Calculated properties

Mn6CBi4 in P63/mmc was studied in PBE, where its largest spin moment on one atom equals 3.140 μB.

ordered W0.5Mo0.5SSe in No. 156 was studied in PBE+D3(BJ), where its volume equals 18 Å³ per atom.

GeBiSb3Te7 in No. 156 was studied in rVV10, where its volume equals 34 Å³ per atom.

Within r2SCAN, ordered KO3Br0.5Cl0.5 in No. 160 (uniaxial strain ε = +2.4% along [1-100]) is found to have a calculated smallest direct gap of 4.804 eV.

Cd4SeTe3 in P3m1 (+2% biaxial strain in the (0001) plane) was studied in GLLB-SC, where its calculated smallest direct gap equals 0.946 eV.

SnSi2Ge3 in Imm2 (-2.4% biaxial strain in the (001) plane) was studied in PBE, where its energy relative to the unstrained cell equals 11.18 meV/atom and its mean in-plane stress, positive in tension equals -3.115 GPa.

half-Heusler YNiBi was studied in BLYP, where its volume equals 24 Å³ per atom.

Within PBE, Tl3AsSe2S in No. 8 (external pressure of 8 GPa) is found to have a calculated band gap of 0.0 eV.

antifluorite Na2Te (uniaxial strain ε = +0.8% along [111]) was studied in PBE+D3(BJ), where its calculated band gap equals 2.1 eV.

WMoAl10 in P312 was studied in PBE, where its volume equals 15 Å³ per atom.

Within PBE, Li2HfWS6 in No. 146 is found to have a calculated smallest direct gap of 0.831 eV.

ordered Mg0.875Zn0.125O in No. 10 (ε_biax = +1.5% in the (010) plane) was studied in rigid-ion Morse (force field), where its energy relative to the unstrained cell equals 4.449 meV/atom and its mean in-plane stress, positive in tension equals 4.918 GPa.

Within MACE-MPA-0 (machine-learned potential), NbRh2CuAl8 in No. 65 is found to have a lowest optical phonon at the zone centre (negative if imaginary) of 21.19 cm⁻¹.

MnCoPd2 in No. 47 was studied in PBEsol, where its magnetic moment equals 1.6 μB per atom.

Within HSE03, a sheet of ordered MoSe0.5S1.5 (both in-plane lattice constants changed by +0.8%) (remark: doubtful) is found to have an ionization energy of 5.9 eV.

InP was studied in GFN1-xTB (tight binding), where its bulk modulus equals 68 GPa. When it is measured, the bulk modulus is 71.1 GPa (zincblende, single crystal, 300 K, from measured elastic constants, ultrasonic wave velocities).

Within r2SCAN, zircon-type ScPO4 in I41/amd (remark: doubtful) is found to have a hole mass (harmonic mean over directions) of 2.427 m_e.

Within PBE, ordered Hf0.5Zr0.5O2 in No. 14 (ε_biax = +3% in the (001) plane) is found to have a calculated band gap of 3.5 eV.

Within PBE, TiSiO4 in No. 65 (ε_biax = +1.6% in the (001) plane) is found to have a lowest optical phonon at the zone centre (negative if imaginary) of -94.00 cm⁻¹.

InGaAlN3 in Cm was studied in RPBE, where its electron effective mass equals 0.18 electron masses.

ordered HgS0.5Se0.5 in No. 166 was studied in revPBE, where its density of states within about 0.2 eV of the Fermi level equals 0.487 states/eV per atom and its mean Fermi velocity equals 4.977 10⁵ m/s.

AlBP2 in No. 156 was studied in PBE+D3, where its calculated smallest direct gap equals 0.933 eV.

NbP in No. 109 (ε_biax = -1% in the (110) plane) was studied in PBEsol, where its lattice constant a equals 3.310 Å, its lattice constant c equals 11.17 Å, its density equals 6.725 g/cm³, its mean distance to the nearest neighbour equals 2.497 Å, its shortest distance from Nb to its first shell of neighbours equals 2.497 Å and its longest distance from Nb to its first shell of neighbours equals 2.528 Å. When unstrained NbP (NbP type, room-temperature phase, I41md) is measured, a = 3.325, c = 11.38 Å. When unstrained NbP (tetragonal, I41md) is measured, the density is 6.5 g/cm³ (298 K).

Within r2SCAN, Cd4SSe3 in Cm (+3% uniaxial strain along [010]) is found to have a calculated smallest direct gap of 1.170 eV.